Task: estimate the r²SCAN+rVV10 result for CuFeO(OH)2F (Cc, monoclinic).
Answer: ρ 4.66 g/cc, signed distance to the hull of all other phases (positive above) 5 meV per atom and cohesive energy of the solid 4.30 eV/atom

Task: estimate the r2SCAN result for t-sodium thiophosphate.
Answer: formation energy from the elements -1.06 eV/atom

Q: What does HSE06 give for ZnTaO3F (P-1)?
A: The calculated minimum direct band gap is 5.97 eV.

Task: estimate the r2SCAN result for Be2Ga2O5 (C2/c).
Answer: formation energy from the elements -2.38 eV/atom

Task: estimate the r2SCAN result for IrBS3 (C2/c, monoclinic).
Answer: ρ 6.58 g/cc, signed distance to the hull of all other phases (positive above) 125 meV per atom and cohesive energy of the solid 4.81 eV/atom

Q: What does r2SCAN give for Ba2BiF (I-42d, tetragonal)?
A: The calculated band gap is 0.62 eV.

Task: estimate the r2SCAN result for Ta2Ni9Bi (I4/mmm, tetragonal).
Answer: cell volume per atom 12.6 Å^3/atom

Q: What does PBE give for LiNiAs (P63/mmc)?
A: The calculated band gap is 0.00 eV.

Q: What does r²SCAN+rVV10 give for Ag2BrCl (P4/mmm)?
A: The ρ is 6.18 g/cc, the signed distance to the hull of all other phases (positive above) is 7 meV per atom and the cohesive energy of the solid is 2.83 eV/atom.

Q: What does r2SCAN give for CuPa2O6 (Cmce, orthorhombic)?
A: The ρ is 9.32 g/cc, the signed distance to the hull of all other phases (positive above) is 8 meV per atom and the cohesive energy of the solid is 6.90 eV/atom.

Q: What does PBE give for LiCo5 (C2/m)?
A: The ρ is 7.61 g/cc, the signed distance to the hull of all other phases (positive above) is 94 meV per atom, the cohesive energy of the solid is 4.36 eV/atom and the electronic density of states at the Fermi level N(EF) is 0.95 per eV per atom.

Task: estimate the r2SCAN result for ZnNiO2 (P4/mmm, tetragonal).
Answer: ρ 6.92 g/cc, signed distance to the hull of all other phases (positive above) 56 meV per atom and cohesive energy of the solid 4.30 eV/atom